Calculated properties

Calculations on mixed H/Br-terminated Ge(111), made from the one-H-per-top-Ge-atom surface by replacing 4.8 H per nm² with Br (1.25 nm² cell) with r2SCAN+rVV10 (remark: from a provisional projection) yield an average back-bond ICOHP to Ge before surface modification (bonds that stay intact, surface Ge that receives 1 added Br) of -5.29 eV and a mean ICOHP of the intact Ge–Ge back bonds after modification, for surface Ge bonded to 1 added Br of -5.26 eV.

Calculations on the fluorinated (110) face of rutile-phase GeO2 with, per square nanometer, 5.6 terminal and 5.6 bridging fluorine atoms and an additional 3.7 adsorbed HF (1.07 nm² cell) with r2SCAN+rVV10 (remark: a rebuilt layer, which a real surface needn't reach; from a provisional projection; sensitive to the slab's thickness) yield an avg. ICOHP(O–Ge) before modification (intact back bonds, lifted surface O bound to 1 added H) of -6.32 eV and a mean ICOHP per surviving O–Ge back bond on the modified surface (lifted surface O bonded to 1 of the added H atoms) of -5.35 eV.